Simulation summary

DFT (PBEsol) predicts that a rhombohedral Ca2 Mg4 Zn1(0001) slab (R-3m, #166) (14.8 Å film) has a work function of 3.8 eV.